First-principles data

Task: estimate the HSE06 result for ZrSi3S8 (P21).
Answer: calculated band gap 2.18 eV

Task: estimate the HSE06 result for cubic In4SiTe4 (Pa-3, cubic).
Answer: calculated band gap 1.36 eV

Q: What does HSE06 give for tetragonal CsGaPo2 (I4/mcm, tetragonal)?
A: The calculated band gap is 1.37 eV.

Task: estimate the PBEsol result for tetragonal Sc3Co3Al2Te (scandium cobalt aluminum telluride) (P4/nmm, tetragonal).
Answer: calculated band gap 0.00 eV

Q: What does HSE06 give for Nb6Si2O11 (R-3m)?
A: The calculated band gap is 0.78 eV.

Q: What does r2SCAN give for hexagonal WTeS (P63mc, hexagonal)?
A: The calculated band gap is 0.87 eV.

Task: estimate the HSE06 result for Ga5As3S3 (Pna21).
Answer: calculated band gap 2.34 eV

Q: What does HSEsol give for rhombohedral In8Ga24BiP31 (indium gallium bismuth phosphide) (R3m, rhombohedral)?
A: The calculated band gap is 1.75 eV.